{"compound": "monoclinic Na₂MoCl₄F₂", "space_group": "C2/m", "method": "DFT (r2SCAN)", "density [g/cm³]": 2.916, "mean distance to the nearest neighbour [Å]": 2.226, "lattice constant a [Å]": 5.788, "lattice constant b [Å]": 11.65, "lattice constant c [Å]": 5.567, "β of the conventional cell [°]": 102.7}
{"compound": "monoclinic Ca₂Pt₂SiGe", "space_group": "P2₁", "method": "DFT (r2SCAN)", "density [g/cm³]": 7.234, "mean distance to the nearest neighbour [Å]": 2.593, "lattice constant a [Å]": 6.398, "lattice constant b [Å]": 6.389, "lattice constant c [Å]": 6.414, "β of the conventional cell [°]": 90.22}